DFT results

r2SCAN+rVV10 run on amorphous Si3N4 with 4.3 NH2 and 4.3 NH per nm², etch step (*N)2(*NH)Si(OH) + H2O(g) → (*N)(*NH)Si(OH)2 + *NH (H2O breaking the Si-N back bond (to *N)), at the Si that starts bonded to O at 1.64, N at 1.71, N at 1.79 and N at 1.86 Å, whose 1.86 Å bond breaks, 1.16 nm² cell (remark: one patch of a glass that a learned potential made; one site of one small amorphous model; the surface is metastable, as it has a lower form) finished: ΔE_ZPE, adsorbed reactant to TS = 0.00 eV, zero-point correction to the barrier measured from the separated reactants = 0.10 eV, ΔZPE for reactant adsorption = 0.1 eV